With DFT-r2SCAN, we obtain for NiIrGa in Cm a density of states at the Fermi level of 0.49 per eV per atom.